Within HSE06, Sr4TeS3 [R-3m] is found to have a high-frequency dielectric constant ε∞ of 4.56, an optical refractive index of 2.14, an optical birefringence of 0.020, a below-gap reflectance of 0.131 and an electronic contribution to the polarizability of 30.5 Å³ per formula unit.
Rb4La3CeSe8 [R-3m] (calculated at 600 K) was studied in r²SCAN+rVV10, where its cutoff frequency for 50% of the phonon heat transport in 100 nm grains equals 52 cm-1 and its cutoff frequency for 90% of the phonon heat transport in 100 nm grains equals 103 cm-1.
Within r2SCAN, BaFe2As2 [I4/mmm] is found to have a heat of formation of -0.68 eV per atom.
LaLuO3 [R-3] was studied in r2SCAN, where its ε(0) equals 18.6. In experiments on LaLuO3 (perovskite, Pnma), the static permittivity is 22 (single crystal).
Ba2LaRuO6 [R-3] was studied in HSE06, where its high-frequency dielectric constant ε∞ equals 4.99, its optical refractive index equals 2.23, its optical birefringence equals 0.007, its below-gap reflectance equals 0.146 and its electronic contribution to the polarizability equals 21.4 Å³ per formula unit.
Within r²SCAN + spin-orbit coupling, PrAuGe [P63mc] (remark: The undoped crystal's own electrons and holes change the coefficient by 10 μV/K or more up to 10²¹ per cm³ at 300 K, up to 10²¹ at 600 K and up to 10²¹ at 900 K, and the second set's often at heavier doping and lower temperature too. Those values, of which some even have their sign reversed, hang on the overlap, and on giving electrons and holes the same relaxation time. r2SCAN can close a real gap. In the DFT code and without spin-orbit coupling, HSE06 gives these bands no gap) is found to have a ni(300 K) of 8.3e+20 cm⁻³, a ni(600 K) of 8.9e+20 cm⁻³ and a ni(900 K) of 9.8e+20 cm⁻³.
Within HSE06 + spin-orbit coupling, p-type conduction in AuAsS [Pca21] is found to have a maximum S²σ/τ at 300 K of 15 ×10¹⁰ W/(m K² s), a maximum S²σ/τ at 600 K of 34 ×10¹⁰ W/(m K² s) and a maximum S²σ/τ at 900 K of 49 ×10¹⁰ W/(m K² s).
Within r²SCAN + spin-orbit coupling, electron transport in YCuSeS [P3m1] is found to have a S at carrier concentration 1e+18 cm⁻³ and T = 300 K of -668 μV K⁻¹, a S at carrier concentration 1e+19 cm⁻³ and T = 300 K of -471 μV K⁻¹, a S at carrier concentration 1e+20 cm⁻³ and T = 300 K of -278 μV K⁻¹ and a S at carrier concentration 1e+21 cm⁻³ and T = 300 K of -108 μV K⁻¹.